r2SCAN meta-GGA run on m-hafnium oxide, Zr–Sr defect pair (Zr_Hf–Sr_Hf), in the q = -2 charge state (remark: such values missed their lab check) finished: initial-state O 1s binding-energy shift from the perfect crystal (one atom 0.8 Å from the defect's centre) = -0.97 eV, initial-state O 1s binding-energy shift from the perfect crystal (one atom 2.5 Å from the defect's centre, the 3rd highest in value of 3 sorts there) = -0.95 eV, initial-state O 1s binding-energy shift from the perfect crystal (one atom 2.5 Å from the defect's centre, the 2nd highest in value of 3 sorts there) = -0.86 eV, initial-state O 1s binding-energy shift from the perfect crystal (one atom 2.5 Å from the defect's centre, the highest in value of 3 sorts there) = -0.37 eV, initial-state O 1s binding-energy shift from the perfect crystal (one atom 2.9 Å from the defect's centre) = -0.30 eV, initial-state O 1s binding-energy shift from the perfect crystal (one atom 3.0 Å from the defect's centre) = -0.38 eV
HSE06 hybrid DFT run on Mg on Ga's site with added H near the interface of Si3N4 on the polar faces of Al0.25Ga0.75N, 3.1 Å into the Al0.25Ga0.75N from interface 1, the metal face, (0001), of Al0.25Ga0.75N against Si3N4 (remark: one site in one model; its depth differs with its charge; not checked against measurements) finished: passivation reaction energy (negative if exothermic) exchanging atoms with H2 molecules (Fermi level at mid-gap of Al0.25Ga0.75N) = -1.39 eV
HSE06 hybrid DFT run on cuprite (cuprous oxide), vacancy–Zn defect pair (Va_O–Zn_Cu), global-minimum configuration found for each charge state (remark: the supercell may bias an open shell's anisotropy; not checked against measurements) finished: transition level above the valence band top at a hydrostatic volume change of -1.5% (0/-1) = 1.897 eV, transition level above the valence band top at a hydrostatic volume change of +1.5% (0/-1) = 1.845 eV, transition level above the valence band top at -2% biaxial strain in the (001) plane in the most favourable orientation (0/-1) = 1.815 eV, transition level above the valence band top at +2% biaxial strain in the (001) plane in the most favourable orientation (0/-1) = 1.747 eV, transition level above the valence band top at -1% strain under uniaxial stress along [110] in the most favourable orientation (0/-1) = 1.845 eV, transition level above the valence band top at +1% strain under uniaxial stress along [110] in the most favourable orientation (0/-1) = 1.842 eV
binary-encounter-Bethe (BEB) theory on Hartree-Fock orbitals with an ωB97M-V threshold run on gaseous AsO2Br, name: bromodioxoarsenic (remark: this method missed its lab check) finished: peak total electron-impact ionization cross section = 8.71 Å²
rev-vdW-DF2 run on CH3N(CH3)CHCH2* dissociation to N(CH3)2* + CH2CH* on NiAl(100)-Al (remark: this method missed its lab check) finished: activation barrier from the adsorbed reactant = 1.00 eV, energy of the transition state relative to the gas-phase reactant = -1.42 eV
transition-state theory on r2SCAN+rVV10 run on a single Ni adatom on Au(111) under 1.5% of biaxial compression (remark: not checked against measurements; only a scale, as the barrier is under 3 kT) finished: rate per path of hopping in the easiest direction (250 °C) = 1.8e+11 s⁻¹, rate per path of hopping in the easiest direction (400 °C) = 3.4e+11 s⁻¹
LAK on r2SCAN geometries run on amorphous In-Zn oxide (In:Zn = 1:5), Zn atom (bonded to 4 O at 1.90 to 2.20 Å), defect-free, quenched sample 5 (remark: such values missed their lab check; a learned potential made the glass; the sign means little, as η is near 1) finished: quadrupole coupling C_Q of ⁶⁷Zn = -25.1 MHz
HSE06 ΔSCF on r2SCAN+rVV10 geometries run on (101) surface of α-cristobalite SiO2 with a single-silanol density of 4.9 nm⁻², C atom (in C9H22O4V; bonded to 3 H and C; one of 6 alike) of the adsorbed product of the step O-H* + VO(OiPr)3 → O-V(OH)(OiPr)3*, areal coverage of 0.61 per square nanometer (remark: its lab check passed, but had no case like this; the product may have lower forms) finished: core-level C 1s binding energy (from the vacuum level of the adsorbate-free surface, calibrated to one measured line) = 290.38 eV